{"compound": "CF4 on Ru(0001)", "method": "rev-vdW-DF2", "length of the longest F-C bond within the adsorbed species [angstrom]": 1.34}